Calculated properties

Crystal, Space group, System, Functional, Remark, Mean electron effective mass [electron masses]
rhombohedral PbMgSe₂, "R3m, no. 160", -, DFT-PBEsol, -, 0.46
monoclinic HgMg₃S₂Se₂, "Cm, no. 8", -, DFT-PBE, -, 0.16
orthorhombic ZrHfS₄, "Pmmn, no. 59", -, DFT-PBEsol, -, 0.51
tetragonal TaYO₄, "I4̄m2, no. 119", constrained to the ScTaO₄ lattice, DFT-PBEsol, doubtful, 0.43